r2SCAN+rVV10 + transition-state theory with a kT/h prefactor gives trivalent Si center back-bonded to two Si atoms and one O atom near the Si(001)/Al2O3 interface (0.6 Å into the Si from interface 1, the upper (001) face of Si against Al2O3, total charge 0, reaction: Si-H + NH3 → Si-NH2 + H2) (remark: one path at one site in one model; the bonds that change differ from those named; the products have a lower arrangement; not checked against measurements) a decadic logarithm of the ZPVE-corrected rate constant of the reverse reaction in s⁻¹ at 125 °C of 5.4 and a decadic logarithm of the ZPVE-corrected rate constant of the reverse reaction in s⁻¹ at 400 °C of 8.7.
r2SCAN ΔSCF on r2SCAN+rVV10 geometries predicts that an O atom (bonded to C, and to Hf of the surface) of intact adsorbed EtCOOH on monoclinic HfO2(-111) fluorinated to 18.3 F atoms/nm² (adsorption density 0.76 nm⁻²) (remark: its lab check passed, but had no case like this; the surface is metastable, as it has a lower form; a bond of the surface opens) has a BE(O 1s) relative to E_vac of the surface prior to adsorption (single-line experimental calibration) of 539.21 eV, an O 1s relative binding energy (substrate line set to zero) of 1.37 eV, an initial-state component of the O 1s binding energy shift with respect to the substrate line of 0.21 eV and a final-state term of ΔE_B(O 1s) relative to the substrate peak of 1.16 eV.
B3LYP-D4/C-PCM predicts that the fourth transition state in the aqueous cleavage of the Si-Si bond of SiH3-SiH3 (a cluster model of silicon) by F⁻ (2 further explicit waters, etchant at 1 mol/L, associative path; at this point: H transfer) has a length of the Si–Si bond to the leaving group of 4.350 Å and a magnitude of the imaginary frequency ν‡ of 684 cm-1.
ωB97M-V/SMD//B3LYP-D4 with no outer waters gives the aqueous conversion of [Zr(P2O7)(H2O)6] (square antiprismatic, singlet, ligand bound by 2 phosphoryl O) to [Zr(HP2O7)(OH)(H2O)3] (pentagonal bipyramidal, singlet, ligand bound by 3 phosphoryl O, protonated at phosphoryl O) (balanced by liquid water; ligand, in any protonation state: pyrophosphate) (remark: not checked against measurements) a standard Gibbs energy change at 25 °C of -20.0 kJ/mol.
DFT-r2SCAN predicts that phosphorus replacing a dangling-bond silicon atom back-bonded to three silicon atoms close to the Si(001)–HfSiO4 interface (bottom interface Si(001)/HfSiO4, no. 2, 0.6 Å on the Si side) (remark: one site in one model; not checked against measurements) has a passivation reaction energy (negative if exothermic) exchanging atoms with black P and Si (Fermi level at mid-gap of Si) of -1.38 eV.
transition-state theory on HSE06-D3(BJ)//r2SCAN+rVV10 gives the reaction O-H* + ZrCp(NMe2)3 → O-Zr(C5H5)(NMe2)2* + HNMe2 (first ligand exchange) on hydroxylated monoclinic-phase ZrO2(-111) slab with 2.3 on-top OH, 2.3 bridging OH and 2.3 H2O per nm² (1.33 nm² surface cell) (remark: r2SCAN+rVV10 missed its lab check on barriers; a lower path may exist) a log10[k(100 °C)/s⁻¹], starting from the adsorbed state of 10.5, a log10[k(200 °C)/s⁻¹], starting from the adsorbed state of 11.1, a log10[k(300 °C)/s⁻¹], starting from the adsorbed state of 11.5 and a log10[k(400 °C)/s⁻¹], starting from the adsorbed state of 11.8.
r2SCAN+rVV10//rev-vdW-DF2 gives the reaction Ni(iPr-amd)2* → Ni(CH3CH(CH3)NC(CH3)NC(CH3)CH3)(iPr-amd)* + H* on Al/Ni-terminated NiAl(110) precovered with 8.5 H per nm² (1.64 nm² cell, iPr-amd: N,N'-diisopropylacetamidinate) (remark: the same calculation in rev-vdW-DF2 missed its lab check on clean surfaces' barriers; the barrier may be far too high, as the path may not begin at the reactant's lowest pose; the surface itself rearranges) a forward barrier E_a,fwd, referenced to the adsorbed reactant of 1.01 eV.
DD-PBE0 on HSE06 geometries predicts that a F–Ag defect pair (F_O–Ag_Zn) in wurtzite ZnO (charge +1, spin 1/2, about Cs symmetry, nucleus: O with 4 Zn at 1.94 to 2.04 Å, 3.04 Å from the atom with the most spin) has a ¹⁷O isotropic hyperfine coupling constant of -9.56 MHz, a ¹⁷O dipolar hyperfine coupling T (A∥ = a_iso + 2T) of -2.30 MHz, a ¹⁷O quadrupole coupling constant of -0.38 MHz and a Voronoi spin population of the atom of 0.015 electrons.
LAK on r2SCAN geometries gives an O atom (bonded to 3 In at 2.18 to 2.26 Å) in amorphous ternary oxide containing indium and zinc in a mole ratio of 5 to 1 (quenched, defect-free, sample ID 4) (remark: such values missed their lab check; a learned potential made the glass) a C_Q(¹⁷O) of 1.94 MHz.
r2SCAN ΔSCF predicts that a Ga atom (with a share of the trapped electrons; neighbours O at 1.82, 1.95 and 2.02 Å; nearest metal Ga at 2.49 Å; 2.31 Å from the defect) at an O vacancy holding one H (charge -1; as H on metal; the missing O was bonded to 2 In and 2 Ga; nearest metals In at 1.9 Å, Ga at 2.1 Å, In at 2.2 Å, Ga at 2.3 Å and Ga at 3.4 Å) in amorphous ternary oxide containing indium and gallium in a mole ratio of 2 to 1 (remark: not checked against measurements; a learned potential made the glass; it may ionize in a larger cell; metals trap two of the electrons, and in HSE06 such forms are almost never as stable as charge +1; includes a lasting rearrangement of the glass; without the cell's charged background, about 0.2 eV higher per unit of positive charge) has a Ga 2p chemical shift in binding energy, referenced to the average of all Ga sites in the defect-free film of -0.49 eV.
optB88-vdW//rev-vdW-DF2 gives the reaction Ni(CH2CHCH2)(Cp)* + H* → Ni(Cp)* + CH3CHCH2* on Ni(111) (remark: the same calculation in rev-vdW-DF2 missed its lab check; the program warned about an electronic state; the path may rise further; only an estimate, as no saddle converged) an activation barrier with respect to the separately adsorbed reactants of 0.86 eV.
r2SCAN with semicore states gives an O atom (bonded to 1 Ga and 3 Zn at 1.84 to 2.14 Å) in amorphous ternary oxide containing gallium and zinc in a mole ratio of 1 to 2 (quenched, defect-free, sample ID 6) (remark: such values missed their lab check; a learned potential made the glass) a C_Q(¹⁷O) of 2.46 MHz.
LAK with a full core hole on r2SCAN geometries gives an O atom (of a hydroxyl; neighbours Ga at 1.91 Å (which has 4 O), Ga at 2.05 Å (6 O), Ga at 2.30 Å (6 O); H at 0.976 Å; 0.98 Å from the defect) at interstitial H (charge +1; as a hydroxyl; nearest metals Ga at 2.3 Å, Ga at 2.4 Å, Ga at 2.7 Å, Ga at 2.7 Å and Ga at 3.0 Å) in amorphous-phase Ga2O3 (remark: such values missed their lab check; a learned potential made the glass) a shift in the O K-edge absorption threshold with respect to the same atom without the defect of 1.67 eV and a ΔE_centroid (O K-edge XAS, relative to the same atom without the defect) of 0.48 eV.
DFT-r2SCAN gives an In atom (neighbours O at 2.14, 2.15, 2.17, 2.21 and 2.21 Å; H at 1.87 Å; nearest metal Ga at 3.08 Å; 1.87 Å from the defect) at an O vacancy holding one H (charge +1; as H on metal; the missing O was bonded to 2 In and 1 Ga; nearest metals In at 1.9 Å, In at 2.1 Å, Ga at 2.7 Å, Ga at 3.1 Å and Ga at 3.4 Å) in amorphous indium gallium zinc oxide with an atomic ratio of In:Ga:Zn = 3:2:1 (remark: not checked against measurements; a learned potential made the glass; without the cell's charged background, about 0.2 eV higher per unit of positive charge; with the core hole its sign may differ) an In 1s XPS binding energy shift (initial-state approximation) referenced to the mean of all In sites in the defect-free film of -0.01 eV and an In 1s binding energy shift without final-state effects, relative to the same atom in the absence of the defect of 0.27 eV.
r2SCAN+rVV10 gives the hydrogen interstitial (H_i) in the vicinity of the monolayer WS2/a-HfO2 interface (5.6 Å into the amorphous HfO2 from interface 2, bonded to 1 O at charge +1, bonded to 3 Hf at charge -1, Fermi level at the VBM of monolayer WS2, against H2 molecules) (remark: one site in one model; not checked against measurements) a ΔE_f, charge state -1 of 2.72 eV.
optB88-vdW//rev-vdW-DF2 predicts that Mo(PF3)6 on the Si-terminated tetragonal MoSi2(112) surface at an initial Mo coverage of 19.4 atoms/nm² (surface cell area 1.65 nm²) (remark: the same calculation in rev-vdW-DF2 missed its lab check on clean surfaces; it binds differently on the clean surface) has an E_ads − E_ads(clean surface), positive if weaker of -0.27 eV.